1. calcium lanthanum niobium oxide (Ca₂LaNbO₆) (R3), +1% biaxial strain in the (0001) plane: MACE-MPA-0 (machine-learned potential) strain energy 2.015 meV atom⁻¹, mean in-plane normal stress in the tension-positive convention 2.162 GPa